* TaAg3 (Pm-3m, no. 221), -1.5% uniaxial strain along [111]: DFT-PBE (remark: doubtful) strain energy per atom 1.392 meV per atom
* HfPt3Se8, 2D sheet, +0.8% biaxial strain in its plane: DFT-PBE strain energy per atom 1.241 meV per atom, average in-plane stress σ2D (+ tensile, − compressive) 0.620 N/m
* PtNi3Si4 (Pm, no. 6), +1.5% biaxial strain in the (001) plane: PET-MAD-S 1.6 (machine-learned potential) strain energy per atom 4.528 meV per atom, mean in-plane normal stress in the tension-positive convention 3.667 GPa
* orthorhombic CaTiO3 (Pnma), -0.5% uniaxial strain along [001]: DFT-PBEsol strain energy per atom 0.230 meV per atom, applied uniaxial stress (σ > 0 for tension) -1.197 GPa
* ScNbSn4 (I422), +1.5% biaxial strain in the (110) plane, other dimensions held: MACE-MPA-0 (machine-learned potential) strain energy per atom 4.322 meV per atom, mean in-plane normal stress in the tension-positive convention 1.875 GPa
* ordered Ge2.5Si0.5N4 (R-3m, no. 166), -2.4% uniaxial strain along [1-100]: PET-OMAD-S+D3(BJ) (machine-learned potential) strain energy per atom 8.086 meV per atom, applied uniaxial stress (σ > 0 for tension) -11.45 GPa
* ordered In0.75Ga0.25Te0.5Se0.5 (F222, no. 22), -1.5% biaxial strain in the (010) plane: MACE-MPA-0 (machine-learned potential) strain energy per atom 2.387 meV per atom, mean in-plane normal stress in the tension-positive convention -0.856 GPa
* Cd2SSe (P3m1), +1.5% uniaxial strain along [11-20]: PET-MAD-S 1.6 (machine-learned potential) strain energy per atom 0.830 meV per atom, applied uniaxial stress (σ > 0 for tension) 0.685 GPa
* Bi2RuFeO6 (R3), +1.6% uniaxial strain along [0001]: MACE-MPA-0 (machine-learned potential) strain energy per atom 0.907 meV per atom, applied uniaxial stress (σ > 0 for tension) 1.381 GPa
* RbBiO3 (Pm-3m), -2.4% uniaxial strain along [110], other dimensions held: PET-OMat-S (machine-learned potential) strain energy per atom 4.971 meV per atom, applied uniaxial stress (σ > 0 for tension) -4.198 GPa
* CaMnPb2 (I-4m2, no. 119), +1% biaxial strain in the (001) plane: SevenNet-l3i5 (machine-learned potential) strain energy per atom 0.883 meV per atom, mean in-plane normal stress in the tension-positive convention 0.525 GPa
* defect chalcopyrite HgGa2Se4, -2% biaxial strain in the (001) plane: PET-MAD-S 1.6 (machine-learned potential) strain energy per atom 3.059 meV per atom, mean in-plane normal stress in the tension-positive convention -0.960 GPa
* ordered NiSi0.25Ge0.75 (Pm, no. 6), -1% biaxial strain in the (001) plane: PET-OMAD-S (machine-learned potential) strain energy per atom 1.834 meV per atom, mean in-plane normal stress in the tension-positive convention -2.297 GPa
* Ba2OI2 (Ibam, no. 72), -0.75% biaxial strain in the (001) plane: DFT-PBE strain energy per atom 0.698 meV per atom, mean in-plane normal stress in the tension-positive convention -0.338 GPa
* Ba2YNbO6 (Fm-3m, no. 225), +1% biaxial strain in the (111) plane: DFT-PBEsol strain energy per atom 2.369 meV per atom, mean in-plane normal stress in the tension-positive convention 2.559 GPa
* In2PAs (Pm), -0.5% biaxial strain in the (001) plane: DFT-PBEsol strain energy per atom 0.551 meV per atom, mean in-plane normal stress in the tension-positive convention -0.644 GPa
* SiWO5 (Pm), +1.5% biaxial strain in the (001) plane: DFT-PBEsol strain energy per atom 1.052 meV per atom, mean in-plane normal stress in the tension-positive convention 1.160 GPa
* ordered W0.5Mo0.5O3 (Imma, no. 74), +0.5% uniaxial strain along [010]: DFT-r2SCAN strain energy per atom 0.464 meV per atom, applied uniaxial stress (σ > 0 for tension) 2.334 GPa
* YErV2O8 (I-4, no. 82), -1.5% biaxial strain in the (001) plane: MACE-MPA-0+D3(BJ) (machine-learned potential) strain energy per atom 4.669 meV per atom, mean in-plane normal stress in the tension-positive convention -4.211 GPa
* YSc4GaN6 (P4mm, no. 99), +2% uniaxial strain along [001]: DFT-PBEsol strain energy per atom 2.785 meV per atom, applied uniaxial stress (σ > 0 for tension) 3.901 GPa
* Mg2Pb3Se5 (I4/mmm, no. 139), +0.8% uniaxial strain along [100]: PET-OMat-S (machine-learned potential) strain energy per atom 0.291 meV per atom, applied uniaxial stress (σ > 0 for tension) 0.428 GPa
* CuAlCr4S8 (F-43m), +2% uniaxial strain along [111], other dimensions held: SevenNet-0 (machine-learned potential) strain energy per atom 2.992 meV per atom, applied uniaxial stress (σ > 0 for tension) 2.705 GPa
* AlN (F-43m, no. 216), +1.6% biaxial strain in the (110) plane: MEAM (force field) strain energy per atom 5.789 meV per atom, mean in-plane normal stress in the tension-positive convention 5.612 GPa
* CuInTe2 (I-42d), +1.5% biaxial strain in the (100) plane, other dimensions held: DFT-PBEsol strain energy per atom 4.113 meV per atom, mean in-plane normal stress in the tension-positive convention 1.516 GPa
* ordered InAs0.125P0.125Sb0.75 (Imm2, no. 44), -0.75% uniaxial strain along [100]: DFT-PBE strain energy per atom 0.343 meV per atom, applied uniaxial stress (σ > 0 for tension) -0.424 GPa
* Sn2GeSiO8 (C2), +0.75% biaxial strain in the (100) plane: DFT-PBEsol strain energy per atom -0.011 meV per atom, mean in-plane normal stress in the tension-positive convention 0.225 GPa
* FeNiBi2 (Cmmm, no. 65), +2.4% uniaxial strain along [100], other dimensions held: MACE-MPA-0 (machine-learned potential) strain energy per atom 4.256 meV per atom, applied uniaxial stress (σ > 0 for tension) 2.652 GPa
* ordered In0.5Ga0.5S0.5Se0.5 (P-6m2, no. 187), -1.5% biaxial strain in the (0001) plane: r2SCAN+D4 strain energy per atom 4.038 meV per atom, mean in-plane normal stress in the tension-positive convention -1.731 GPa
* ordered SnS0.5Se0.5 (Pmn2_1, no. 31), -2% biaxial strain in the (010) plane: DFT (LDA) strain energy per atom 6.206 meV per atom, mean in-plane normal stress in the tension-positive convention -2.134 GPa
* SnSi7Ge8 (Pm), -2% biaxial strain in the (100) plane: DFT-PBEsol strain energy per atom 9.056 meV per atom, mean in-plane normal stress in the tension-positive convention -3.216 GPa
* ordered In0.25Al0.75N (P3m1, no. 156), -0.5% biaxial strain in the (0001) plane: DFT-PBEsol strain energy per atom 0.730 meV per atom, mean in-plane normal stress in the tension-positive convention -1.887 GPa
* GaAlAsSb (R3m), +6.75% shear strain between [0001] and [1-100]: DFT-PBE strain energy per atom 10.54 meV per atom, shear component of the stress tensor 1.816 GPa